DFT results

Calculations on an O atom (neighbours Ga at 1.86 Å (which has 4 O), Ga at 1.88 Å (4 O), Zn at 1.98 Å (4 O); 2.56 Å from the defect) at interstitial H (charge -1; as H on metal; nearest metals Ga at 1.6 Å, Ga at 2.1 Å, Zn at 3.3 Å, In at 3.3 Å and Ga at 3.3 Å) in non-crystalline InGaZnO<sub>4</sub> with LAK on r2SCAN geometries (remark: such values missed their lab check; a learned potential made the glass; usually not the lowest form at this charge; the sign means little, as η is near 1) yield a ¹⁷O quadrupole coupling C_Q (eQV_zz/h) of 4.87 MHz and an EFG asymmetry parameter η of 0.91.